DFT results

compound  case  method  remark  result
amorphous HfO2 surface bearing 6.7 OH groups per nm²  reaction C8H11O2Si* + H* → C6H6 + C2H6O2Si* at a full inhibitor layer of trimethoxy(phenyl)silane (bound by SiPh(OMe)3 + H* → SiC8H11O2* + CH4O; 2.5 per nm²), cell footprint 1.19 nm²  transition-state theory on rev-vdW-DF2//r2SCAN+rVV10  r2SCAN+rVV10 missed its lab check on layers' densities and losses; one patch of a glass that a learned potential made; other bonds change too; with estimated vibrations  log10 k_fwd (k_fwd in s⁻¹) at 250 °C -3.4
bare W(110)  reaction C2H5S* → C2H4 + SH* at a full inhibitor layer of diethyl disulfide (bound by Et2S2 → 2 C2H5S*; 2.7 per nm²), 1.48 nm² cell  transition-state theory on optB88-vdW//r2SCAN+rVV10  r2SCAN+rVV10 missed its lab check on layers' densities and losses; with estimated vibrations  log10 k_fwd (k_fwd in s⁻¹) at 250 °C -1.1
amorphous WO3 with 4.1 OH per nm² (a model of tungsten's native oxide)  reaction C4H10O3P* + H* → C4H10 + HO3P* at a full inhibitor layer of butylphosphonic acid (bound by BuPO3H2 + OH* → PC4H10O3* + H2O; 1.4 per nm²), 1.46 nm² cell  transition-state theory on rev-vdW-DF2//r2SCAN+rVV10  r2SCAN+rVV10 missed its lab check on layers' densities and losses; a lower path may exist; one patch of a glass that a learned potential made; with estimated vibrations  log10 k_fwd (k_fwd in s⁻¹) at 250 °C -12.4
bare (111) face of copper  reaction C3H7O* → C3H7* + O* at a full inhibitor layer of isopropanol (bound by iPrOH → C3H7O* + ½ H2; 3.4 per nm²), cell footprint 1.48 nm²  transition-state theory on optB88-vdW//r2SCAN+rVV10  r2SCAN+rVV10 missed its lab check on layers' densities and losses; with estimated vibrations  log10 k_fwd (k_fwd in s⁻¹) at 250 °C -2.5
bare TiN(100) surface  reaction PC4H10O3* → C4H8 + PH2O3* at a full inhibitor layer of butylphosphonic acid (bound by BuPO3H2 → PC4H10O3* + ½ H2; 5.6 per nm²), cell footprint 1.78 nm²  transition-state theory on rev-vdW-DF2//r2SCAN+rVV10  r2SCAN+rVV10 missed its lab check on layers' densities and losses; other bonds change too; the saddle may be that of another motion; with estimated vibrations  log10 k_fwd (k_fwd in s⁻¹) at 250 °C -26.7
bare TiC(100)  reaction C4H9S* → C4H9* + S* at a full inhibitor layer of butanethiol (bound by BuSH → C4H9S* + H*; 2.5 per nm²), 1.21 nm² cell  transition-state theory on optB88-vdW//r2SCAN+rVV10  r2SCAN+rVV10 missed its lab check on layers' densities and losses; with estimated vibrations  log10 k_fwd (k_fwd in s⁻¹) at 250 °C 9.4
Mo(110), with half a layer of O in threefold hollows (2×1)  reaction C4H9S* → C4H9* + S* at a full inhibitor layer of butanethiol (bound by BuSH → C4H9S* + ½ H2; 5.0 per nm²), 1.82 nm² cell  transition-state theory on optB88-vdW//r2SCAN+rVV10  r2SCAN+rVV10 missed its lab check on layers' densities and losses; with estimated vibrations  log10 k_fwd (k_fwd in s⁻¹) at 250 °C 3.7
bare (0001) face of ruthenium  reaction C3H7ClSi* → C3H7* + ClSi* at a full inhibitor layer of trichloro(propyl)silane (bound by Si(nPr)Cl3 → SiC3H7Cl* + 2 Cl*; 1.3 per nm²), cell footprint 1.57 nm²  transition-state theory on r2SCAN+rVV10  this method missed its lab check on layers' densities and losses; a higher saddle may lie on the way; an unconfirmed saddle; with estimated vibrations  log10 k_fwd (k_fwd in s⁻¹) at 250 °C 5.7; log10 of the gross forward rate per site in s⁻¹ at 250 °C, not corrected for the reverse reaction 5.7